Computed values

Within HSE06, the neutral Cs_{Rb} defect in CsRb₂Au₃As₂ (space group R-3m, #166) (32-atom simulation cell) is found to have a calculated largest eigenvalue gap in the neighborhood of the Fermi level of 1.767 eV and a calculated energy gap between occupied and unoccupied states of 1.767 eV.
Within WC, the neutral Mg_{Ba} defect in BaMgSi (space group Pnma, #62) (24-atom cell, μ_i = μ_i(pure element)) (remark: doubtful: it includes the strain energy of another functional's geometry) is found to have a defect formation enthalpy ΔH_f of 1.53 eV.
The Re_{Ir} defect in Nb₃Ir (space group Pm-3n, #223) (1 in every 8 substituted) was studied in HSE06 (remark: doubtful), where its substitutional energy equals 1.09 eV.
Within LDA, the neutral Sn_{Bi} defect in La₃Sn₄Bi (space group I4/mcm, #140) (32-atom simulation cell) is found to have an average DOS within approximately ±0.4 eV of the Fermi level of 0.534 states/eV per atom.
Within HSE06, a (100)-oriented surface of In₅P₄As (space group I-4, #82) (18.7 Å thick film) is found to have an ionization potential of 4.87 eV.
Within r²SCAN, Si substituting for Ge (next to 3 Pd) in La2PdCuGe2 (space group P-6m2) (25% Si) is found to have an a of 4.285 Å, a c lattice constant of 8.503 Å, a doped-site bond distance d_avg, averaged over the 3 nearest neighbours of 2.474 Å and an atomic volume change ΔΩ/Ω_0 of -0.660 %.
A (101)-oriented surface of Hf₄InSn (space group P4/mcc, #124) (8.6 Å thick film) was studied in r²SCAN, where its average nearest-neighbor distance equals 2.918 Å, its film thickness t from the outermost nuclear positions equals 7.241 Å and its closest atom–atom distance equals 2.878 Å.
The neutral V_{Hf} defect (12-fold site) in Hf₆PtAl₂ (space group P-62m, #189) (27-atom simulation cell) was studied in LDA, where its average DOS within approximately ±0.4 eV of the Fermi level equals 0.931 states/eV per atom.
Within PET-OMat-S (machine-learned potential), the Al_{Ge} defect in α-ThSi2-type lanthanum digermanide (1 in every 20 substituted) is found to have a substitutional energy of 0.03 eV.
Within HSE06, Pb₃SSeTe (space group C2/m, #12) is found to have an a of 14.57 Å, a unit-cell parameter b of 4.408 Å, a c lattice constant of 12.42 Å, a mass per unit volume of 7.914 g/cm3, an average nearest-neighbor distance of 3.024 Å and an angle between the a and c axes of the conventional cell of 115.2 °.
Within HSE06, a (101)-oriented surface of Y₃Ni₂Zn (space group P4/mmm, #123) (12.9 Å thick film) is found to have an average DOS within approximately ±0.2 eV of the Fermi level of 0.526 states/eV per atom.
Within MACE-MPA-0 (machine-learned potential), a (100)-oriented surface of Ta₂AlO₆ (space group P4₂/mnm, #136) (9.3 Å thick film) is found to have a specific surface energy of 0.99 J/m².